crystal, space group, method, remark, result
YMnCl6, C2, DFT-HSE06, -, magnitude of the largest Mn magnetic moment within atomic spheres 3.74 μB
Ga3 Pt2 Sc3, P-62m, DFT-r2SCAN, -, shortest Sc–Pt distance 2.72 Å; shortest Pt–Ga distance 2.79 Å
Cs1 O1 Pa1 S2, P21/m, r2SCAN+rVV10, -, shortest Pa–O distance 1.86 Å; shortest Pa–S distance 2.69 Å; shortest Cs–O distance 2.96 Å
babingtonite (Ca2Fe2Si5O14(OH)), -, r2SCAN+U, -, single-crystal elastic constant C24 3.8 GPa; single-crystal elastic constant C25 1.6 GPa; single-crystal elastic constant C26 6.0 GPa; single-crystal elastic constant C34 16.2 GPa; single-crystal elastic constant C35 11.0 GPa; single-crystal elastic constant C36 7.7 GPa
C14H26Cl8Cu2N4O2, P-1, r2SCAN+rVV10, -, E_hull 141 meV per atom; cohesive energy (E_coh) 4.19 eV atom⁻¹; density 1.89 g/cm3
Ge1 Ni6 S2, I4mm, DFT-r2SCAN, -, enthalpy of formation -0.31 eV atom⁻¹
Co2 Ga2 Sn1, P-3m1, DFT-r2SCAN, -, CIELAB lightness L* 71; a* 0.00; CIELAB b* 2; colour coordinate C* (CIELAB) 2
Co1 Ge2, Fm-3m, DFT-r2SCAN, -, DOS at the Fermi level 0.42 per eV per atom
K8 Po1 Sb2, Immm, r2SCAN shifted to the HSE06 gap + spin-orbit coupling, -, "computed energy difference ΔE (absorption onset minus band gap) 0.17 eV; direct absorption onset at α = 10 μm⁻¹ 2.07 eV; linear absorption coefficient (direct transitions, 589 nm) 10 per μm; ideal solar cell efficiency for a 0.5 μm thick absorber with direct absorption only 25.7 %"
Al4 Fe3 Pt1, Pmmm, DFT-r2SCAN, -, "plasma energy ħω_p 3.32 eV; vF,rms 4.83 ×10⁵ m/s; λ × ρ0 23.0 ×10⁻¹⁶ Ω m²; minimum plasma frequency 1.64 eV; maximum plasma frequency 4.66 eV; ρ0λ along the best axis 12.8 ×10⁻¹⁶ Ω m²"
Be1 Cs1 Te3 V1, P21/m, r2SCAN+rVV10, -, net magnetization 0.33 Bohr magnetons per atom
In4 Ru1 Sr1, Pmma, DFT-r2SCAN, "metallic, and in good metals electrons carry most of the heat", Pugh's ratio B/G 2.12; longitudinal sound velocity 3.66 km s⁻¹; vt 1.97 km s⁻¹; mean sound velocity vm 2.20 km s⁻¹; Debye temperature 226 K; amorphous limit of the lattice thermal conductivity 0.50 W m-1 K-1